We ran r2SCAN-D4//ωB97X-D3(BJ) on the gas-phase dissociative ionization e⁻ + GaH2(NEt2) → GaH2⁺ + NEt2 + 2 e⁻ (remark: not checked against measurements) and found that its thermochemical threshold E_th(0 K) is 10.32 eV. When the gas-phase dissociative electron attachment e⁻ + P(SiH3) → P⁻ + SiH3 is calculated with CCSD(T)//ωB97X-D3(BJ) (remark: not checked against measurements), the thermochemical threshold E_th(0 K) is 1.86 eV. When the gas-phase dissociative ionization e⁻ + TeMe(SiH3) → TeMe⁺ + SiH3 + 2 e⁻ is calculated with r2SCAN-D4//ωB97X-D3(BJ) (remark: not checked against measurements), the thermochemical threshold E_th(0 K) is 10.78 eV. When dissociative electron capture by gaseous ZrOF to give ZrO + F⁻ is calculated with r2SCAN-D4//ωB97X-D3(BJ) (remark: not checked against measurements; a ground state's spin is unsure), the thermochemical threshold E_th(0 K) is 3.12 eV. We ran PBE0-D3(BJ)//ωB97X-D3(BJ) on dissociative electron capture by gaseous ZrClI to give ZrI + Cl⁻ (remark: not checked against measurements; a ground state's spin is unsure) and found that its thermochemical threshold E_th(0 K) is 1.71 eV. We ran ωB97M-V//ωB97X-D3(BJ) on the gas-phase dissociative ionization e⁻ + CH3CF=CH2 → CH3CCH2⁺ + F + 2 e⁻ (parent molecule: 2-fluoropropene) and found that its thermochemical threshold E_th(0 K) is 12.72 eV. When the reaction MnF4(g) + e⁻ → MnF3⁻(g) + F(g) is calculated with ωB97M-V//ωB97X-D3(BJ) (remark: not checked against measurements), the thermochemical threshold E_th(0 K) is -1.23 eV. When the gas-phase dissociative electron attachment e⁻ + SnEtCl → SnEt⁻ + Cl is calculated with B2GP-PLYP-D3(BJ)//ωB97X-D3(BJ) (remark: not checked against measurements), the thermochemical threshold E_th(0 K) is 3.09 eV. When the gas-phase dissociative ionization e⁻ + BMe2(NH2) → BMe(NH2)⁺ + CH3 + 2 e⁻ is calculated with PBE0-D3(BJ)//ωB97X-D3(BJ) (remark: not checked against measurements), the thermochemical threshold E_th(0 K) is 10.46 eV. When the gas-phase dissociative ionization e⁻ + SnHEt → SnH + C2H5⁺ + 2 e⁻ is calculated with PBE0-D3(BJ)//ωB97X-D3(BJ) (remark: not checked against measurements), the thermochemical threshold E_th(0 K) is 10.20 eV. We ran PBE0-D3(BJ)//ωB97X-D3(BJ) on the reaction SbClBr(g) + e⁻ → SbCl⁻(g) + Br(g) (remark: not checked against measurements) and found that its thermochemical threshold E_th(0 K) is 1.26 eV. We ran B2GP-PLYP-D3(BJ)//ωB97X-D3(BJ) on the SnFCl2⁺ + Cl + 2e⁻ channel in electron ionization of gaseous SnFCl3 (remark: not checked against measurements) and found that its thermochemical threshold E_th(0 K) is 12.56 eV. When the gas-phase dissociative ionization e⁻ + n-C3F7OCH3 → n-C3F7⁺ + OCH3 + 2 e⁻ (parent molecule: heptafluoropropyl methyl ether) is calculated with ωB97M-V//ωB97X-D3(BJ), the thermochemical threshold E_th(0 K) is 13.29 eV. When the gas-phase dissociative electron attachment e⁻ + InH2(SiMe3) → InH(SiMe3)⁻ + H is calculated with r2SCAN-D4//ωB97X-D3(BJ) (remark: not checked against measurements), the thermochemical threshold E_th(0 K) is 1.53 eV. When the gas-phase ion-pair formation e⁻ + Mo(CO)2(NH3) → Mo(CO)(NH3)⁻ + CO⁺ + e⁻ is calculated with B2GP-PLYP-D3(BJ)//ωB97X-D3(BJ) (remark: not checked against measurements; the double hybrid and the other functionals disagree; a ground state's spin is unsure), the thermochemical threshold E_th(0 K) is 15.97 eV. When the gas-phase dissociative electron attachment e⁻ + BMe2(SiCl3) → BMe(SiCl3) + CH3⁻ is calculated with CCSD(T)//ωB97X-D3(BJ) (remark: not checked against measurements), the thermochemical threshold E_th(0 K) is 4.29 eV.